Formula & Space group & Case & Theory & Remark & Apparent carrier density from the size of the mean Hall coefficient at 295 K [×10²² cm⁻³] & Hall mobility at 295 K per nm of mean free path [cm²/(V s)] \\
\hline
SrPtAs & P6$_3$/mmc & r2SCAN structure & LAK + Boltzmann transport with a constant mean free path & the same calculation in r2SCAN missed its lab check; so anisotropic that a polycrystal's value can lie far from the mean & 1.15 & 3.55 \\
La$_2$Zn$_{17}$ & R$\bar{3}$m & r2SCAN structure & PBEsol + Boltzmann transport with a constant mean free path & the same calculation in r2SCAN missed its lab check & 1.74 & 1.66 \\
LaNi$_4$Si & Cmmm & r2SCAN structure, axes c < a < b & r²SCAN + SOC + Boltzmann transport with a constant mean free path & the same calculation in r2SCAN missed its lab check & 6.10 & 0.813 \\
Pt$_2$In$_3$ & P$\bar{3}$m1 & r2SCAN structure & LAK + Boltzmann transport with a constant mean free path & the same calculation in r2SCAN missed its lab check & 1.13 & 2.87 \\
L21 Ni$_2$NbAl & - & r2SCAN structure & LAK + Boltzmann transport with a constant mean free path & the same calculation in r2SCAN missed its lab check; the lattice has imaginary phonons at 295 K in one or more functionals & 2.06 & 2.42 \\
C15 CsBi$_2$ & - & r2SCAN structure & r²SCAN + Boltzmann transport with a constant mean free path & this method missed its lab check; without dispersion, so weakly bound layers or chains may lie too far apart; the bands' parts of the mean Hall coefficient nearly cancel, so unequal scattering could change even its sign & 14.7 & 0.275 \\
NbPtSi & Pnma & r2SCAN structure, axes b < a < c & r²SCAN + SOC + Boltzmann transport with a constant mean free path & the same calculation in r2SCAN missed its lab check & 1.98 & 1.41 \\
ScPdSn & P-62c & r2SCAN structure & HSE06 + Boltzmann transport with a constant mean free path & the same calculation in r2SCAN missed its lab check; so anisotropic that a polycrystal's value can lie far from the mean & 5.74 & 0.223 \\